Computed values

| formula | space group | system | theory | result |
|---|---|---|---|---|
| AsMnO$_6$Y | P312 | - | r²SCAN | ΔE$_f$ -2.39 eV per atom |
| Mn6WO12 | R-3 | (11-20) surface | r²SCAN | surface energy 0.57 J/m² |
| In$_4$P$_2$SeTe$_2$ | Imm2 | - | r2SCAN+rVV10 | density ρ 5.28 g cm⁻³; energy of cohesion 3.24 eV per atom |
| Cu$_3$GaIn$_2$Se$_6$ | C2 | - | r²SCAN | average volume per atom 23.6 A^3/atom |
| CNZr$_2$ | C2/m | - | r²SCAN | average volume per atom 12.6 A^3/atom |
| (100)-oriented AlAs$_5$Cd$_2$SeSi$_2$Zn surface | P1 | - | r²SCAN | surface energy 0.48 J/m² |
| ordered BeSiAs$_{1.5}$P$_{0.5}$ | C2 | - | r²SCAN | lattice contribution to the thermal conductivity along a at room temperature (Boltzmann transport, r2SCAN functional) 92.75 W/(m·K); b-axis lattice thermal conductivity at room temperature from the Boltzmann transport equation with r2SCAN 90.58 W/(m·K); phonon thermal conductivity along the c axis at room temperature from r2SCAN Boltzmann transport calculations 88.62 W/(m·K); r2SCAN BTE mean free path Λ$_{50}$ at 50% thermal conductivity accumulation at room temperature 597.5 nm; isotopically pure average lattice thermal conductivity at room temperature (r2SCAN, BTE) 91.39 W/(m·K); four-phonon contribution to the total scattering rate of heat-carrying phonons at room temperature (BTE, r2SCAN) 7.5 % |
| SnTa$_4$W$_3$ | Im-3m | - | r2SCAN+rVV10 | average volume per atom 17.2 A^3/atom |